LAK on r2SCAN geometries gives a Ga atom (neighbours O at 1.78, 1.85 and 1.87 Å; nearest metal Zn at 2.81 Å; 1.7 Å from the defect) with the most spin in its sphere at an O vacancy (charge +1; the missing O was bonded to 2 In, 1 Ga and 1 Zn; nearest metals Ga at 1.7 Å, In at 2.4 Å, Zn at 2.6 Å, In at 2.8 Å and Zn at 3.2 Å) in InGaZnO4 in the amorphous phase (remark: a learned potential made the glass; this form is never the stable one in HSE06) a s-channel spin population in the atom's projector augmented-wave sphere of 0.086 electrons, a spin-up minus spin-down p occupancy of the atom's PAW sphere of 0.094 electrons and a d-orbital spin population in the atom's PAW sphere of 0.007 electrons. PBE0-D3(BJ)//ωB97X-D3(BJ) gives the gas-phase dissociative electron attachment e⁻ + tBuNH2 → tBu⁻ + NH2 (parent molecule: tert-butylamine) (remark: not checked against measurements) a thermochemical threshold at 0 K of 3.64 eV.